Q: What does r²SCAN+U give for a (001) slab of tavorite-type LiCrPO4F (on: anion)?
A: The E_ads(H) on an anion is -1.58 eV.

Task: estimate the DFT (r2SCAN) result for the (10-10) surface of Cu3Ta7O19 [P63/m].
Answer: E_ads(H) on an anion -0.29 eV

Task: estimate the r²SCAN+U result for a (100) slab of MoYO3 [Pnma, orthorhombic].
Answer: E_ads(H) on an anion -0.24 eV

Q: What does r²SCAN+U give for a (101) slab of anatase TiO2 [I41/amd, tetragonal]?
A: The E_ads(H) on an anion is 0.14 eV.